DFT results

Pb2RuTaO6 in P4/mmm, tetragonal (pressure: 10 GPa) was studied in TPSS, where its net magnetization equals 0.10 μB per atom. Within LDA, VSnO2 in R-3m, rhombohedral is found to have a net magnetization of 0.46 μB per atom. Within r²SCAN+SOC, Cs2CuNiCl6 in P-3m1, trigonal is found to have a net magnetization of 0.30 μB per atom. Cr7Ni in Im-3m, cubic was studied in LDA, where its net magnetization equals 0.00 μB per atom. FePdNi6 in P4/mmm was studied in PBEsol+SOC, where its net magnetization equals 0.83 μB per atom. Mn6CoAl in P4/mmm, tetragonal was studied in PBEsol (remark: doubtful), where its net magnetization equals 0.80 μB per atom. Within PBEsol, V5Ge3 in P63/mcm (+1.5% biaxial strain in the (0001) plane) is found to have a net magnetization of 0.09 μB per atom. Rh5Co in P4/mmm was studied in AM05, where its net magnetization equals 0.00 μB per atom. Within rev-vdW-DF2, VSn2PtS8 in P-3m1 (spins ferromagnetic) is found to have a net magnetization of 0.08 μB per atom. Within PBEsol+U, wolframite nickel(II) tungstate (remark: not the ground state) is found to have a net magnetization of 0.33 μB per atom. Fe7Ru in Fm-3m, cubic was studied in OFR2, where its net magnetization equals 2.41 μB per atom. CoCu in P-3m1, trigonal (pressure: 10 GPa) was studied in r²SCAN+rVV10, where its net magnetization equals 0.88 μB per atom. Ni3Co7 in C2/m was studied in SOGGA11, where its net magnetization equals 1.30 μB per atom. Within PBEsol, Au7Co in Fm-3m, cubic (remark: not the ground state) is found to have a net magnetization of 0.21 μB per atom. CeSeF in P63/mmc was studied in PBEsol+SOC, where its net magnetization equals 0.30 μB per atom. manganese(II) hexafluorotitanate in Fm-3m, cubic ((111) in-plane biaxial strain of -1.5%, no out-of-plane cell relaxation) was studied in PBEsol, where its net magnetization equals 0.62 μB per atom. Within HSE06, La4Ni3PtO10 in P-1, triclinic ((001) in-plane biaxial strain of -3%, no out-of-plane cell relaxation) is found to have a net magnetization of 0.22 μB per atom. Within LDA, BaMnAs in P4/nmm is found to have a net magnetization of 0.59 μB per atom. Within TPSSh, trirutile copper(II) tantalate is found to have a net magnetization of 0.11 μB per atom. Co2Pt5Ni3 in C2/m, monoclinic was studied in PBEsol+SOC, where its net magnetization equals 0.75 μB per atom. C12H11Cl3CoN6 in P-1, triclinic was studied in optB86b-vdW, where its net magnetization equals 0.09 μB per atom. Within r²SCAN, Fe2Pt3Ni2 in Cm, monoclinic ((010)-plane biaxial strain: -2%) is found to have a net magnetization of 1.21 μB per atom. Within rMGGAC, Ca2MnI6 in P-31m, trigonal (pressure: 1 GPa) is found to have a net magnetization of 0.56 μB per atom. Within HSE06, Cd2FeHgTe4 in Pmm2, orthorhombic is found to have a net magnetization of 0.00 μB per atom. Within PBEsol, CrFe4Rh in F-43m (+2.25% biaxial strain in the (001) plane, other dimensions held) (remark: doubtful) is found to have a net magnetization of 0.96 μB per atom. Within PBEsol, Mn14FeCo in P4/mmm, tetragonal is found to have a net magnetization of 0.00 μB per atom. Within MGGAC, CrTeBr in R3m, rhombohedral is found to have a net magnetization of 1.00 μB per atom. Within rVV10+SOC, Ce2IrGe in P21/m, monoclinic (with the lattice vectors of La2IrGe) is found to have a net magnetization of 0.22 μB per atom. NbMoPt6 in P4/mmm, tetragonal ((001)-plane biaxial strain: -0.5%) was studied in PBEsol, where its net magnetization equals 0.33 μB per atom. Within PBEsol, copper niobate in C2/m, monoclinic (remark: not the ground state) is found to have a net magnetization of 0.11 μB per atom. holmium polonide in I4/mmm, tetragonal ((001)-plane biaxial strain: +3%) was studied in PBEsol, where its net magnetization equals 0.00 μB per atom. TaNi7 in Fm-3m, cubic (-3% uniaxial deformation along [110]) was studied in r²SCAN-L (remark: doubtful), where its net magnetization equals 0.22 μB per atom.